First-principles data

| Compound | Space group | Case | Method | Remark | Result |
|---|---|---|---|---|---|
| cubic spinel zinc gallate | - | rhenium substitutional on zinc, sublattice concentration 1/4 | DFT-PBEsol | - | substitution energy E_sub 7.05 eV |
| Zr2IrP | P-1 | Nb substituting for Zr (next to 3 Ir and 4 P), 1 in 16 | optPBE-vdW | doubtful: it includes the strain energy of another functional's geometry | substitution energy E_sub 1.01 eV |
| ScZrPSe | R3m | (11-20) surface, 9.2 Å film | r²SCAN+rVV10 | - | surface formation energy 1.60 J m⁻² |
| CsPdO6I | P312 | (11-20) surface, 7.7 Å film | DFT-PBEsol | - | CBM depth below vacuum 5.71 eV |
| MgSbSe2I | C2/m, No. 12 | (010) face, film thickness 4.0 Å | DFT (LDA) | - | theoretical direct band gap 2.064 eV |
| BiLa3O7 | Cmcm, No. 63 | calcium substitutional on lanthanum (7-fold site), sublattice concentration 1/12 | DFT-r2SCAN | - | substitution energy E_sub 3.71 eV |
| PoGa2Se4 | I4/m, No. 87 | (101) face, film thickness 9.7 Å | TASK | - | CBM depth below vacuum 3.90 eV |
| Mo6W3V2Nb | Cmmm, No. 65 | (010) face, film thickness 9.4 Å | DFT-PBEsol | - | work function Φ 4.24 eV |
| Rh2NiS4 | I41/amd, No. 141 | bismuth substitutional on nickel, sublattice concentration 1/4 | DFT-HSE06 | - | substitution energy E_sub 1.07 eV |
| Mn2Te3 | P63/mcm | (10-11) surface, 8.1 Å film | DFT-r2SCAN | - | DOS near EF (about ±0.2 eV) 0.324 states/eV per atom; electron spin polarization in an energy window around EF 74.04 %; maximum local spin moment 3.900 Bohr magnetons |
| Zn2Au2Mg3 | Cmmm, No. 65 | - | PET-MAD-S 1.6 (machine-learned potential) | - | Hill-averaged shear modulus GH 30.46 GPa; Hill-averaged Young's modulus 80.65 GPa; νH 0.324; longitudinal sound velocity vl (polycrystalline) 3.754 km/s; S-wave velocity of the polycrystalline material 1.917 km/s; Debye temperature (elastic) 248.2 K |
| In5PtZr | P4/mmm, No. 123 | - | r²SCAN+rVV10 | - | DOS near EF (about ±0.4 eV) 0.417 states/eV per atom |
| D019 GaFe3 | - | (10-10) face, film thickness 4.4 Å | GAM | - | DOS near EF (about ±0.2 eV) 0.709 states/eV per atom; electron spin polarization in an energy window around EF -49.72 %; maximum local spin moment 2.671 Bohr magnetons |
| Be4B (tetraberyllium boride) | P4/nmm, No. 129 | neutral boron antisite on the beryllium site (11-fold site), B-rich limit, 40-atom supercell | DFT-r2SCAN | - | energy of formation 1.19 eV |
| In5TiSc4 | P4/mmm, No. 123 | - | DFT-r2SCAN | - | maximum local spin moment 0.611 Bohr magnetons |
| Mg2Ba3As4 | C2/m, No. 12 | (010) face, film thickness 9.1 Å | DFT-PBEsol | - | CBM depth below vacuum 2.95 eV |
| LaSbO4 (lanthanum orthoantimonate) | C2/c, No. 15 | (001) face, film thickness 4.1 Å | SevenNet-0 (machine-learned potential) | - | surface formation energy 0.64 J m⁻² |
| MnSc6As2 | - | thin film exposing the (10-10) face, slab thickness of about 12 Å, indexed in the ordered cell, Sc atoms nearest the surface replaced with La | HSE03 | doubtful | work function Φ 2.59 eV |
| ZnBeTe2 | I-42d, No. 122 | (110) face, film thickness 8.3 Å | TM | - | theoretical direct band gap 2.302 eV |
| Rb2PdI6 (rubidium hexaiodopalladate) | I4/m, No. 87 | - | DFT-r2SCAN | - | length of lattice vector a 7.787 angstrom; c-axis length 11.91 angstrom |
| changchengite (BiIrS) | - | - | DFT (LDA) | - | theoretical widest gap in the density of states around EF 0.692 eV; theoretical HOMO-LUMO energy gap ΔEHL 0.692 eV |
| Tl2RbF7 | Cmmm, No. 65 | - | DFT-PBEsol | without LO-TO splitting | highest Γ-point phonon frequency 474 cm^-1 |
| CdPb3S2Se2 | R-3m, No. 166 | (10-10) face, film thickness 6.0 Å | DFT-r2SCAN | - | surface formation energy 0.41 J m⁻² |
| PdSe (palladium(II) selenide) | - | thin film exposing the (11-20) face, roughly 11 Å in thickness, outermost Se sites occupied by Te | DFT-r2SCAN | - | DOS near EF (about ±0.2 eV) 0.419 states/eV per atom |
| Sn3As2S6 | P-3, No. 147 | - | HISS | - | theoretical direct band gap 1.582 eV; hole effective mass (harmonic mean over directions) 0.233 m0 |
| Sc8GeAs5 | I-4, No. 82 | - | DFT-HSE06 | - | DOS near EF (about ±0.4 eV) 0.761 states/eV per atom |
| GaInAsSb | P3m1, No. 156 | - | DFT-HSE06 | - | theoretical widest gap in the density of states around EF 0.393 eV; theoretical HOMO-LUMO energy gap ΔEHL 0.393 eV |
| MoTaHf2Si2 | Pmn21, No. 31 | (100) face, film thickness 7.0 Å | DFT-r2SCAN | - | average nearest-neighbor distance 2.596 angstrom; slab thickness between the outermost nuclei 5.524 angstrom; shortest nearest-neighbor distance 2.529 angstrom |
| orthorhombic lanthanum yttrium oxide | - | - | r²SCAN+D3(BJ)-ATM | - | enthalpy of formation -3.81 eV/atom |
| HfNAt | - | oxygen substitutional on nitrogen in a sheet, sublattice concentration 1/8 | SOGGA | doubtful | net spin magnetisation per cell 0.333 Bohr magnetons; maximum local spin moment 0.034 Bohr magnetons |
| Y3AsS2 | P-3m1 | (11-20) surface, 5.9 Å film | HSE12 | doubtful: it includes the strain energy of another functional's geometry | surface formation energy 1.20 J m⁻² |
| Sb4Te3 | R-3m, No. 166 | manganese substitutional on antimony (site 4 of 4), with 3.12% manganese | DFT (LDA) | doubtful: the moment doesn't fit the electron count, so bands are partly filled on this k-mesh | net spin magnetisation per cell 4.931 Bohr magnetons; maximum local spin moment 4.035 Bohr magnetons |